amorphous In-Ga-Zn oxide (In:Ga:Zn = 5:1:6), In atom (bonded to 6 O; 3.27 Å from the defect) at an O vacancy (charge 0; the missing O was bonded to 4 Zn; nearest metals Zn at 1.5 Å, Zn at 1.6 Å, Zn at 1.7 Å, Zn at 2.9 Å and Zn at 3.2 Å)
functional: LAK on r²SCAN geometries
remark: such values missed their lab check, which had only other elements; a learned potential made the glass
quadrupole coupling C_Q of ¹¹⁵In: 314 MHz

amorphous indium gallium zinc oxide with an atomic ratio of In:Ga:Zn = 2:3:1, In atom (with a share of the trapped electrons; neighbours O at 2.05, 2.13 and 2.18 Å; nearest metal Ga at 2.58 Å; 2.48 Å from the defect) at an O vacancy holding one H (charge -1; as H on metal; the missing O was bonded to 3 In; nearest metals In at 1.8 Å, In at 2.3 Å, In at 2.5 Å, Zn at 2.9 Å and Ga at 3.0 Å)
functional: HSE06 on r²SCAN geometries
remark: such values missed their lab check, which had only other elements; a learned potential made the glass; metals trap two of the electrons, and in HSE06 such forms are almost never as stable as charge +1
quadrupole coupling C_Q of ¹¹⁵In: -377 MHz
field-gradient asymmetry η: 0.47

amorphous indium gallium zinc oxide with an atomic ratio of In:Ga:Zn = 3:2:1, In atom (bonded to 6 O; 3.31 Å from the defect) at interstitial H (charge +1; as a hydroxyl; nearest metals Zn at 2.3 Å, Ga at 2.4 Å, In at 2.6 Å, Ga at 3.0 Å and In at 3.0 Å)
functional: r2SCAN
remark: such values missed their lab check, which had only other elements; a learned potential made the glass
quadrupole coupling C_Q of ¹¹⁵In: 224 MHz
field-gradient asymmetry η: 0.68

non-crystalline In<sub>2</sub>O<sub>3</sub>, In atom (bonded to 6 O at 2.02 to 2.49 Å), pristine, quenched model 6
functional: LAK on r²SCAN geometries
remark: such values missed their lab check, which had only other elements; a learned potential made the glass
quadrupole coupling C_Q of ¹¹⁵In: -302 MHz

amorphous In-Ga-Zn oxide (In:Ga:Zn = 2:1:2), In atom (bonded to 5 O; 3.04 Å from the defect) at interstitial H (charge -1; as a hydroxyl; nearest metals Zn at 2.4 Å, In at 2.5 Å, Zn at 2.6 Å, Zn at 3.0 Å and In at 3.0 Å)
functional: HSE06 on r²SCAN geometries
remark: such values missed their lab check, which had only other elements; a learned potential made the glass; it may ionize in a larger cell; metals trap two of the electrons, and in HSE06 such forms are almost never as stable as charge +1; includes a lasting rearrangement of the glass
quadrupole coupling C_Q of ¹¹⁵In: 202 MHz

amorphous indium gallium zinc oxide with an atomic ratio of In:Ga:Zn = 10:1:1, In atom (bonded to 6 O; 3.62 Å from the defect) at interstitial H (charge +1; as a hydroxyl; nearest metals In at 2.7 Å, In at 2.7 Å, In at 2.9 Å, Zn at 3.1 Å and In at 3.1 Å)
functional: r2SCAN
remark: such values missed their lab check, which had only other elements; a learned potential made the glass
quadrupole coupling C_Q of ¹¹⁵In: 130 MHz
field-gradient asymmetry η: 0.23

amorphous indium gallium zinc oxide with an atomic ratio of In:Ga:Zn = 3:1:2, In atom (bonded to 6 O; 3.62 Å from the defect) at an O vacancy (charge 0; the missing O was bonded to 3 In and 1 Ga; nearest metals In at 1.5 Å, Ga at 1.8 Å, In at 2.3 Å, In at 2.4 Å and Zn at 3.0 Å)
functional: r2SCAN
remark: such values missed their lab check, which had only other elements; a learned potential made the glass; it may ionize in a larger cell
quadrupole coupling C_Q of ¹¹⁵In: 226 MHz
field-gradient asymmetry η: 0.72

amorphous In-Zn-O with In:Zn = 1:1, In atom (bonded to 5 O at 2.09 to 2.21 Å), pristine, quenched model 7
functional: r²SCAN with semicore states
remark: such values missed their lab check, which had only other elements; a learned potential made the glass
quadrupole coupling C_Q of ¹¹⁵In: -211 MHz

amorphous indium gallium zinc oxide with an atomic ratio of In:Ga:Zn = 2:1:3, In atom (bonded to 6 O at 2.09 to 2.39 Å), pristine, quenched model 5
functional: r²SCAN with semicore states
remark: such values missed their lab check, which had only other elements; a learned potential made the glass
quadrupole coupling C_Q of ¹¹⁵In: -194 MHz

amorphous In-Zn-O with In:Zn = 2:1, In atom (bonded to 6 O at 2.07 to 2.31 Å), pristine, quenched model 5
functional: LAK on r²SCAN geometries
remark: such values missed their lab check, which had only other elements; a learned potential made the glass
quadrupole coupling C_Q of ¹¹⁵In: -155 MHz

amorphous In-Ga-O with In:Ga = 2:1, In atom (bonded to 5 O at 2.07 to 2.20 Å), pristine, quenched model 6
functional: LAK on r²SCAN geometries
remark: such values missed their lab check, which had only other elements; a learned potential made the glass
quadrupole coupling C_Q of ¹¹⁵In: 227 MHz

amorphous In-Ga oxide (In:Ga = 1:2), In atom (bonded to 6 O; 3.37 Å from the defect) at interstitial H (charge -1; as H on metal; nearest metals Ga at 1.8 Å, In at 2.0 Å, In at 2.7 Å, Ga at 3.2 Å and In at 3.4 Å)
functional: r2SCAN
remark: such values missed their lab check, which had only other elements; a learned potential made the glass; usually not the lowest form at this charge
quadrupole coupling C_Q of ¹¹⁵In: -142 MHz
field-gradient asymmetry η: 0.29

amorphous In-Zn oxide (In:Zn = 1:2), In atom (bonded to 6 O; 2.59 Å from the defect) at interstitial H (charge -1; as a hydroxyl; nearest metals In at 2.5 Å, In at 2.6 Å, In at 2.8 Å, In at 2.9 Å and In at 3.3 Å)
functional: LAK on r²SCAN geometries
remark: such values missed their lab check, which had only other elements; a learned potential made the glass; metals trap two of the electrons, and in HSE06 such forms are almost never as stable as charge +1; includes a lasting rearrangement of the glass; the sign means little, as η is near 1
quadrupole coupling C_Q of ¹¹⁵In: -158 MHz

amorphous indium gallium zinc oxide with an atomic ratio of In:Ga:Zn = 4:1:1, In atom (bonded to 6 O; 3.28 Å from the defect) at interstitial H (charge +1; as a hydroxyl; nearest metals In at 2.5 Å, In at 2.5 Å, In at 2.8 Å, In at 3.0 Å and In at 3.3 Å)
functional: HSE06 on r²SCAN geometries
remark: such values missed their lab check, which had only other elements; a learned potential made the glass
quadrupole coupling C_Q of ¹¹⁵In: -255 MHz

amorphous indium gallium zinc oxide with an atomic ratio of In:Ga:Zn = 1:1:2, In atom (bonded to 5 O; 3.88 Å from the defect) at an O vacancy holding two H (charge +2; as one H on metal and a hydroxyl; the missing O was bonded to 1 Ga and 2 Zn; nearest metals Ga at 1.9 Å, Zn at 2.0 Å, Zn at 2.5 Å, Ga at 3.3 Å and Zn at 3.4 Å)
functional: r2SCAN
remark: such values missed their lab check, which had only other elements; a learned potential made the glass
quadrupole coupling C_Q of ¹¹⁵In: 139 MHz
field-gradient asymmetry η: 0.66

amorphous In-Ga-O with In:Ga = 1:1, In atom (bonded to 5 O; 3.31 Å from the defect) at an O vacancy holding two H (charge +2; as one H on metal and a hydroxyl; the missing O was bonded to 2 In and 2 Ga; nearest metals Ga at 2.0 Å, In at 2.3 Å, Ga at 2.3 Å, In at 3.0 Å and In at 3.3 Å)
functional: LAK on r²SCAN geometries
remark: such values missed their lab check, which had only other elements; a learned potential made the glass
quadrupole coupling C_Q of ¹¹⁵In: -140 MHz

amorphous indium gallium zinc oxide with an atomic ratio of In:Ga:Zn = 2:1:1, In atom (bonded to 6 O; 3.56 Å from the defect) at two interstitial H from a split H2 (charge 0; as one H on metal and a hydroxyl; the metals nearest to either H are In at 1.7 Å, Zn at 2.5 Å, Ga at 2.6 Å, In at 2.6 Å and Ga at 3.0 Å)
functional: HSE06 on r²SCAN geometries
remark: such values missed their lab check, which had only other elements; a learned potential made the glass; the structure isn't a minimum in HSE06
quadrupole coupling C_Q of ¹¹⁵In: 342 MHz

amorphous In-Ga-Zn oxide (In:Ga:Zn = 1:2:1), In atom (with a share of the trapped electrons; neighbours O at 2.16, 2.28 and 2.52 Å; nearest metal Ga at 3.02 Å; 2.48 Å from the defect) at interstitial H (charge -1; as a hydroxyl; nearest metals In at 2.5 Å, Zn at 2.6 Å, In at 2.7 Å, In at 2.7 Å and Zn at 2.8 Å)
functional: LAK on r²SCAN geometries
remark: such values missed their lab check, which had only other elements; a learned potential made the glass; it may ionize in a larger cell; metals trap two of the electrons, and in HSE06 such forms are almost never as stable as charge +1; includes a lasting rearrangement of the glass; the sign means little, as η is near 1
quadrupole coupling C_Q of ¹¹⁵In: -277 MHz
field-gradient asymmetry η: 0.94

amorphous indium gallium zinc oxide with an atomic ratio of In:Ga:Zn = 3:1:1, In atom (bonded to 5 O; 3.57 Å from the defect) at an O vacancy (charge 0; the missing O was bonded to 3 In; nearest metals In at 1.7 Å, In at 1.9 Å, In at 2.0 Å, In at 3.6 Å and Zn at 3.7 Å)
functional: LAK on r²SCAN geometries
remark: such values missed their lab check, which had only other elements; a learned potential made the glass
quadrupole coupling C_Q of ¹¹⁵In: -202 MHz

amorphous In-Ga-Zn oxide (In:Ga:Zn = 1:4:1), In atom (bonded to 6 O; 2.26 Å from the defect) at an O vacancy holding one H (charge -1; as H on metal; the missing O was bonded to 1 In, 2 Ga and 1 Zn; nearest metals Ga at 1.7 Å, Zn at 2.1 Å, In at 2.3 Å, Ga at 2.6 Å and Ga at 3.4 Å)
functional: HSE06 on r²SCAN geometries
remark: such values missed their lab check, which had only other elements; a learned potential made the glass; metals trap two of the electrons, and in HSE06 such forms are almost never as stable as charge +1; includes a lasting rearrangement of the glass
quadrupole coupling C_Q of ¹¹⁵In: 158 MHz

amorphous In-Zn-O with In:Zn = 5:1, In atom (bonded to 5 O; 3.67 Å from the defect) at interstitial H (charge -1; as H on metal; nearest metals Zn at 1.8 Å, In at 2.0 Å, In at 3.3 Å, In at 3.3 Å and In at 3.4 Å)
functional: HSE06 on r²SCAN geometries
remark: such values missed their lab check, which had only other elements; a learned potential made the glass; usually not the lowest form at this charge
quadrupole coupling C_Q of ¹¹⁵In: 324 MHz

amorphous indium gallium zinc oxide with an atomic ratio of In:Ga:Zn = 1:1:4, In atom (bonded to 5 O; 3.45 Å from the defect) at interstitial H (charge -1; as H on metal; nearest metals Zn at 1.8 Å, Ga at 1.8 Å, Zn at 2.2 Å, Zn at 2.5 Å and Zn at 2.7 Å)
functional: r2SCAN
remark: such values missed their lab check, which had only other elements; a learned potential made the glass; usually not the lowest form at this charge
quadrupole coupling C_Q of ¹¹⁵In: 276 MHz
field-gradient asymmetry η: 0.73

amorphous In-Ga-O with In:Ga = 3:1, In atom (bonded to 6 O; 3.60 Å from the defect) at an O vacancy (charge +2; the missing O was bonded to 2 In and 2 Ga; nearest metals Ga at 2.2 Å, Ga at 2.3 Å, In at 2.3 Å, In at 2.4 Å and Ga at 3.6 Å)
functional: r2SCAN
remark: such values missed their lab check, which had only other elements; a learned potential made the glass
quadrupole coupling C_Q of ¹¹⁵In: 104 MHz
field-gradient asymmetry η: 0.13

amorphous indium gallium zinc oxide with an atomic ratio of In:Ga:Zn = 4:2:3, In atom (bonded to 5 O; to 6 O without the defect; 2.75 Å from the defect) at an O vacancy holding one H (charge -1; as H on metal; the missing O was bonded to 3 In and 1 Zn; nearest metals In at 2.0 Å, In at 2.0 Å, Zn at 2.3 Å, In at 2.7 Å and Zn at 3.2 Å)
functional: LAK on r²SCAN geometries
remark: such values missed their lab check, which had only other elements; a learned potential made the glass; it may ionize in a larger cell; metals trap two of the electrons, and in HSE06 such forms are almost never as stable as charge +1
quadrupole coupling C_Q of ¹¹⁵In: -157 MHz